{"formula": "MgZnSnO4", "sg": "Imma", "case": "electrons", "xc": "r2SCAN + SOC", "Seebeck coefficient at 900 K (doping 1e+18 per cm³) [μV/K]": -475, "Seebeck coefficient at 900 K (doping 1e+19 per cm³) [μV/K]": -280, "Seebeck coefficient at 900 K (doping 1e+20 per cm³) [μV/K]": -113}
{"formula": "orthorhombic NbIrS₄", "sg": "Pmn2₁", "case": "electrons", "xc": "HSE06 + SOC", "Seebeck coefficient at 900 K (doping 1e+18 per cm³) [μV/K]": -347, "Seebeck coefficient at 900 K (doping 1e+19 per cm³) [μV/K]": -494, "Seebeck coefficient at 900 K (doping 1e+20 per cm³) [μV/K]": -328, "Seebeck coefficient at 900 K (doping 1e+21 per cm³) [μV/K]": -132}
{"formula": "monoclinic Sc₂OSe₂", "sg": "C2/m", "case": "electrons", "xc": "HSE06 + SOC", "Seebeck coefficient at 900 K (doping 1e+18 per cm³) [μV/K]": -671, "Seebeck coefficient at 900 K (doping 1e+19 per cm³) [μV/K]": -472, "Seebeck coefficient at 900 K (doping 1e+20 per cm³) [μV/K]": -277, "Seebeck coefficient at 900 K (doping 1e+21 per cm³) [μV/K]": -100}
{"formula": "Sr6SeS5", "sg": "C2/m", "case": "electrons", "xc": "r2SCAN + SOC", "Seebeck coefficient at 900 K (doping 1e+18 per cm³) [μV/K]": -637, "Seebeck coefficient at 900 K (doping 1e+19 per cm³) [μV/K]": -439, "Seebeck coefficient at 900 K (doping 1e+20 per cm³) [μV/K]": -246, "Seebeck coefficient at 900 K (doping 1e+21 per cm³) [μV/K]": -84}